Crystal, Case, Method, Remark, Arrhenius activation energy of molecular desorption (250 °C) [eV], Log10 of the prefactor of molecular desorption in s⁻¹ (250 °C), Log10 of the rate constant of molecular desorption in s⁻¹ (150 °C), Log10 of the rate constant of molecular desorption in s⁻¹ (250 °C), Log10 of the rate constant of molecular desorption in s⁻¹ (350 °C), Log10 of the rate constant of molecular desorption in s⁻¹ (450 °C)
a-SiO2 with a surface OH coverage of 4.1 per nm², "PH3 adsorbed, 1.45 nm² supercell", transition-state theory on r2SCAN+rVV10, not checked against measurements; one patch of a glass that a learned potential made; the slab has a lower form, 0.36, 14.7, 10.4, 11.3, 11.8, 12.2